Ru self-diffusion along the coincidence interface of Ru(0001) with N-terminated WC-type TaN(0001) (16:13 lattice match, 13.9° rotation, strains of 2.2% and 2.2% in TaN) was studied in r²SCAN (remark: this method missed its lab check; an idealized interface), where its V_Ru migration barrier along [2-1-10] equals 1.88 eV, its V_Ru migration barrier along [01-10] equals 1.88 eV, its energy barrier for migration of ruthenium self-interstitials parallel to [2-1-10] equals 1.13 eV and its energy barrier for migration of ruthenium self-interstitials parallel to [01-10] equals 1.13 eV. Ru self-diffusion along the (21-31) twin boundary in hcp Ru was studied in RPBE (remark: the same calculation in r2SCAN missed its lab check), where its V_Ru migration barrier along [-12-1-3] equals 0.99 eV, its migration barrier of the Ru vacancy (in the plane, perpendicular to [-12-1-3]) equals 0.99 eV, its energy barrier for migration of ruthenium self-interstitials parallel to [-12-1-3] equals 0.54 eV and its migration barrier of the Ru self-interstitial (in the plane, perpendicular to [-12-1-3]) equals 0.54 eV.